Crystal, Symmetry, Functional, Result
UHg2CsI6, R-3, r²SCAN+U, nearest neighbours (U–I) 2.93 Å; nearest neighbours (Cs–I) 3.89 Å; nearest neighbours (Cs–Hg) 3.95 Å
In2(N2H6)F8·2H2O, P-1, r²SCAN+rVV10, nearest neighbours (H–O) 0.99 Å; nearest neighbours (N–H) 1.03 Å; nearest neighbours (H–F) 1.51 Å; nearest neighbours (In–F) 2.07 Å